DFT results

Within MACE-MPA-0+D3(BJ) (machine-learned potential), AlCdInO4 (R3m) (remark: without LO-TO splitting) is found to have a highest Γ-point phonon frequency of 653 cm⁻¹.